Simulation summary

| formula | space group | theory | result |
|---|---|---|---|
| Zr2Co3NiSi4 | C222 | BEEF-vdW | DOS within ~0.2 eV of EF 0.580 states/eV per atom; electron spin polarization in an energy window around EF -3.02 %; largest single-site spin moment (m_max) 0.166 μB |
| SnPbS2 | #38 | LDA | average volume per atom 23.3 Å3/atom |